DFT results

compound	space group	system	experiment	functional	result
FeMn2Ni	Pmm2	pressurized to 2 GPa	-	r²SCAN	near-Fermi-level density of states (DOS, window half-width ≈ 0.2 eV) 1.048 states/eV per atom; Fermi velocity averaged over the Fermi surface 2.314 10⁵ m/s
Ba2LaTaO6	C2/m	-3% biaxial strain in the (001) plane, other dimensions held	unstrained Ba2LaTaO6 (phase not stated): static permittivity 37.1 (ceramic, microwave frequency)	r²SCAN	ε_s 27.5